| Compound | Space group | Method | Result |
|---|---|---|---|
| Y4In2O | I4/mmm | r2SCAN | Y–O nearest-neighbor distance 2.32 Å; Y–In nearest-neighbor distance 3.17 Å |
| Ca3ZnAl4O10 | Pca21 | r2SCAN | Al–O nearest-neighbor distance 1.73 Å; Zn–O nearest-neighbor distance 1.90 Å; Ca–O nearest-neighbor distance 2.31 Å |
| La3Si2 | Immm | r2SCAN | closest Si–Si contact distance 2.47 Å; La–Si nearest-neighbor distance 3.11 Å |
| Cs2LiCdF6 | Fm-3m | r2SCAN | Cd–F nearest-neighbor distance 2.17 Å; Li–F nearest-neighbor distance 2.17 Å; Cs–F nearest-neighbor distance 3.07 Å |
| K2Dy2PaS6 | C2/m | r2SCAN+rVV10 | Pa–S nearest-neighbor distance 2.73 Å; Dy–S nearest-neighbor distance 2.74 Å; K–S nearest-neighbor distance 3.19 Å |
| RbNbS3 | Cmc21 | r2SCAN+rVV10 | Nb–S nearest-neighbor distance 2.21 Å; Rb–S nearest-neighbor distance 3.46 Å |
| C14H12Br2HgN2O4 | C2/c | r2SCAN+rVV10 | H–C nearest-neighbor distance 1.08 Å; C–O nearest-neighbor distance 1.21 Å; N–C nearest-neighbor distance 1.33 Å; closest C–C contact distance 1.38 Å; N–Hg nearest-neighbor distance 2.43 Å; Hg–Br nearest-neighbor distance 2.52 Å |
| Sc3MgPt4 | P4/mmm | r2SCAN | Sc–Pt nearest-neighbor distance 2.81 Å; Mg–Pt nearest-neighbor distance 2.82 Å |
| Ba4Bi2N | I4/mmm | r2SCAN+rVV10 | Ba–N nearest-neighbor distance 2.65 Å; Ba–Bi nearest-neighbor distance 3.59 Å |
| Ni4ZnAl5 | P4/mmm | r2SCAN | Ni–Al nearest-neighbor distance 2.44 Å; Zn–Al nearest-neighbor distance 2.70 Å |
| Ba2Zn17 | R-3m | r2SCAN | closest Zn–Zn contact distance 2.59 Å; Ba–Zn nearest-neighbor distance 3.30 Å |
| Ac4N2Te2S | C2/m | r2SCAN+rVV10 | Ac–N nearest-neighbor distance 2.32 Å; Ac–S nearest-neighbor distance 3.03 Å; Ac–Te nearest-neighbor distance 3.49 Å |